DFT results

We ran r2SCAN on Li substituting for Mg (site 1 of 2) in Mg2Cd3ZnTe6 (Cm) (16.7% Li) and found that its a-axis lattice constant is 15.09 Å, its unit-cell edge length b is 4.549 Å, its c-axis length is 12.90 Å, its mean dopant–neighbour distance over the 4 closest atoms is 2.754 Å and its volumetric strain based on volume per atom is -0.704 %.
We ran r2SCAN on a Ru substitutional on Ir (Ru_Ir) (site 1 of 3) in tetragonal La2Ir4InGa3 (#115) (x_Ru = 5%) and found that its a-axis lattice constant is 4.342 Å, its c-axis length is 10.43 Å, its mean dopant–neighbour distance over the 4 closest atoms is 2.478 Å and its volumetric strain based on volume per atom is 0.085 %.
When an Ag substitutional on Cd (Ag_Cd) (site 2 of 2) in rhombohedral AcCd2BiO6 (#146) (1/6 substitution) is calculated with r2SCAN, the a-axis lattice constant is 5.845 Å, the c-axis length is 15.41 Å, the mean dopant–neighbour distance over the 6 closest atoms is 2.336 Å and the volumetric strain based on volume per atom is -0.283 %.
When a Cu substitutional on Al (Cu_Al) in B2 ruthenium aluminide (#221) (1/16 substitution) is calculated with r2SCAN, the a-axis lattice constant is 2.979 Å, the mean dopant–neighbour distance over the 8 closest atoms is 2.556 Å and the volumetric strain based on volume per atom is -0.317 %.
We ran r2SCAN on a Mg substitutional on Ca (Mg_Ca) in tetragonal RbCaH2F (#123) (1/6 substitution) and found that its a-axis lattice constant is 4.415 Å, its c-axis length is 4.414 Å, its mean dopant–neighbour distance over the 6 closest atoms is 2.050 Å and its volumetric strain based on volume per atom is -4.689 %.
We ran r2SCAN on Zn substituting for Co in CoNiCu2 (P-6m2) (25% Zn) and found that its a-axis lattice constant is 2.489 Å, its c-axis length is 16.70 Å, its mean dopant–neighbour distance over the 12 closest atoms is 2.548 Å and its volumetric strain based on volume per atom is 1.176 %.
When Al5P2As2Sb (Cm) is calculated with r2SCAN, the a-axis lattice constant is 6.967 Å, the unit-cell edge length b is 4.023 Å and the c-axis length is 16.64 Å.
Measurements on Ni3Al (Pm-3m) find a = 3.57 Å (γ'). We ran PBEsol on γ′-trinickel aluminide (#221) and found that its a-axis lattice constant is 3.519 Å.
When a Co substitutional on Ni (Co_Ni) (next to 12 Ni) in cubic Ni7Zn (#225) (1/28 substitution) is calculated with r2SCAN, the a-axis lattice constant is 7.006 Å, the mean dopant–neighbour distance over the 12 closest atoms is 2.473 Å and the volumetric strain based on volume per atom is 0.062 %.
We ran HSE06 on YLuGe2O7 (C2) and found that its a-axis lattice constant is 6.923 Å, its unit-cell edge length b is 9.090 Å and its c-axis length is 4.954 Å.
We ran r2SCAN on tetragonal MgAuZn2 (#139) and found that its a-axis lattice constant is 4.025 Å, its c-axis length is 7.737 Å, its density is 9.329 g cm⁻³, its average nearest-neighbour interatomic distance is 2.791 Å and its shortest interatomic distance is 2.791 Å.
When a S substitutional on Cl (S_Cl) in monoclinic Ba4As2ClI (#10) (1/4 substitution) is calculated with HSE06, the a-axis lattice constant is 8.371 Å, the unit-cell edge length b is 4.726 Å, the c-axis length is 8.436 Å, the mean dopant–neighbour distance over the 6 closest atoms is 3.362 Å and the volumetric strain based on volume per atom is -1.129 %.